BaNb5O8 in P4/m, (100) surface; r2SCAN; electron work function 2.2 eV